DFT results

Formula; Symmetry; Case; Functional; Remark; Result
Y2PdGa; Fm-3m; neutral Pd vacancy, 32-atom cell; mBEEF; -; mean density of states in a window of roughly ±0.4 eV centred on EF 0.584 states/eV per atom
trigonal Mo2C; P-31m; -; TM; -; mean density of states in a window of roughly ±0.4 eV centred on EF 0.647 states/eV per atom
L12 NbIr3; -; -; HSE06; -; mean density of states in a window of roughly ±0.4 eV centred on EF 0.254 states/eV per atom
rhombohedral Ti5Al2CN2; R-3m; Pb_Ti (next to 6 N), sublattice concentration 1/20; HSE06; -; mean density of states in a window of roughly ±0.4 eV centred on EF 0.325 states/eV per atom
tetragonal Sc2In3; P4/m; neutral Va_In (next to 4 In and 8 Sc), 30 atoms per supercell; r2SCAN; -; mean density of states in a window of roughly ±0.4 eV centred on EF 0.699 states/eV per atom
Ag6Cu; I4/mmm; neutral Cu-on-Ag antisite (site 3 of 3), 35-atom cell; PBEsol; -; mean density of states in a window of roughly ±0.4 eV centred on EF 0.269 states/eV per atom
tetragonal ordered Sn0.25Ge0.75; I-42d; Ga_Sn, sublattice concentration 1/8; vdW-DF-C09; -; mean density of states in a window of roughly ±0.4 eV centred on EF 0.133 states/eV per atom
Pt2Si; I4/mmm; Mg substituting for Si, 1 in 8; r2SCAN; doubtful; mean density of states in a window of roughly ±0.4 eV centred on EF 0.299 states/eV per atom
Mg3HfNi4; P4/mmm; neutral H interstitial, 32-atom cell; PBEsol; -; mean density of states in a window of roughly ±0.4 eV centred on EF 0.577 states/eV per atom
Sc7Hf2; P-31m; Y substituting for Sc (next to 2 Hf and 10 Sc), 4.76% Y; r2SCAN; -; mean density of states in a window of roughly ±0.4 eV centred on EF 1.484 states/eV per atom
tetragonal Ba2ScPd4Sn3; P-4m2; neutral Va_Pd (site 3 of 3), 30 atoms per supercell; mTASK; -; mean density of states in a window of roughly ±0.4 eV centred on EF 0.534 states/eV per atom
tetragonal CuNi5Sb2; I4/mmm; -; PBEsol; -; "mean density of states in a window of roughly ±0.4 eV centred on EF 0.765 states/eV per atom; ΔE_mix vs. Pm-3m Ni3Sb and Pm-3m Cu3Sb 11.93 meV per atom"